crystal  case  method  remark  quadrupole coupling C_Q of ⁶⁷Zn [MHz]
amorphous In-Zn oxide (In:Zn = 1:2)  Zn atom (bonded to 4 O; 2.59 Å from the defect) at interstitial H (charge +1; as a hydroxyl; nearest metals Zn at 2.3 Å, Zn at 2.4 Å, Zn at 2.6 Å, Zn at 2.6 Å and Zn at 2.6 Å)  LAK on r2SCAN geometries  such values missed their lab check; a learned potential made the glass  25.4